Calculated properties

formula, symmetry, system, functional, density of electronic states g(E) within roughly 0.4 eV on either side of the Fermi level [states/eV per atom]
TaAlSi, P21/m, -0.75% biaxial strain in the (010) plane, BEEF-vdW, 0.365